Calculated properties

As₂TeSe₂ (space group R-3m) was studied in r2SCAN+rVV10, where its gap slope with pressure equals -103 meV/GPa, its calculated gap slope with log volume equals 3.31 eV, its calculated least direct gap slope with log volume equals 3.23 eV and its hydrostatic bulk modulus equals 32.3 GPa.